Simulation summary

K₂AgAuCl₅F in Fmm2
functional: r2SCAN
computed band-gap energy: 0.56 eV

Nb2Mo3 in R-3m
functional: HSE03
computed band-gap energy: 0.00 eV

Mg2RuPdZn in Imm2
functional: MACE-MPA-0 (machine-learned potential)
remark: doubtful: it relaxed to a cell whose proportions differ from the given one's by over 8%; without LO-TO splitting
highest optical phonon frequency at Γ: 266 cm-1

Zr₂CoPtSi₂ (zirconium cobalt platinum silicide) in C2/m
functional: r2SCAN
B0: 192 GPa

intermetallic LiNi₅ in Cmmm
functional: PBEsol+SOC
remark: doubtful: it includes the strain energy of another functional's geometry
energy relative to the P6̄2m phase: -0.71 meV atom⁻¹

aluminium monoselenide, two-dimensional crystal, -2% biaxial strain in its plane
functional: rev-vdW-DF2
remark: without LO-TO splitting
highest optical phonon frequency at Γ: 462 cm-1

YGe3 in Cmcm, at 2 GPa
functional: HSE06
Debye temperature (elastic): 381.8 K

Ba3Sc2Bi4 in C2/m
functional: r2SCAN
computed lowest direct band-gap energy E_dir: 0.735 eV

IrAg in Pm-3m
functional: PET-OMat-S (machine-learned potential)
remark: doubtful: the cell is unstable against strain in DFT
C11: 132.7 GPa
C12: 188.8 GPa
C44: 114.2 GPa

chromium(III) vanadate in C2/m
functional: PBEsol
magnetic moment: 0.50 μ_B/atom

CdHgZn₆Te₈ (cadmium mercury zinc telluride) in Cm, -3% uniaxial strain along [010]
functional: r2SCAN
mean atomic volume: 29.8 Å3/atom

TaNbVWTe8 in Cm, +3% biaxial strain in the (100) plane
functional: r2SCAN+rVV10
maximum first-shell bond length around vanadium: 2.768 Å
strain perpendicular to the (100) plane: -3.885 %

wolframite-type gallium orthotantalate, -1% biaxial strain in the (010) plane
functional: PBEsol
elastic strain energy: 2.389 meV atom⁻¹
mean in-plane normal stress in the tension-positive convention: -3.624 GPa

CaRuCuSi₂ (calcium ruthenium copper silicide) in C2
functional: r2SCAN
ΔHf: -0.59 eV atom⁻¹

Rh₃Te₄ (rhodium telluride) in C2/m
functional: PET-OMat-S (machine-learned potential)
ΔHf: -0.38 eV atom⁻¹

Hf2ZrSe4Te2 in P-3m1, +1.5% biaxial strain in the (0001) plane, other dimensions held
functional: HSE03
remark: doubtful: the smearing may have much effect on the result
computed band-gap energy: 0.19 eV